First-principles data

P3SiW in #164 was studied in r2SCAN+D4, where its volume equals 17.9 Å³/atom.

Within DFT-r2SCAN, AsB2P in #122 is found to have a density of 4.19 g/cm³, an energy above competing phases of 17 meV/atom and a cohesive energy of 4.95 eV/atom.

chalcopyrite lithium aluminum telluride was studied in DFT-r2SCAN, where its shear modulus equals 15 GPa and its Young's modulus equals 38 GPa.

half-Heusler IrSbZr was studied in r2SCAN+rVV10, where its volume equals 20.9 Å³/atom.

Within AMSET without the carriers' screening of phonons (r2SCAN's bands fitted to HSE06's, with spin-orbit coupling), BeCuGaSe3 in #8 is found to have a Seebeck coefficient with 10¹⁹ electrons per cm³ at 900 K by AMSET of -291 μV/K and a rate at which polar phonons scatter electrons in the pure crystal at 900 K of 79.5 per ps.

Within DFT-r2SCAN, Al3Rh in #194 is found to have a bulk modulus of 148 GPa.

Within DFT-r2SCAN, the (0001) surface of Ca5MgZn8O2N8 in R-3m is found to have a surface energy of 0.86 J/m2.

Within DFT-r2SCAN, Ba2Hf2O12Si3 in #19 is found to have a calculated band gap of 5.42 eV.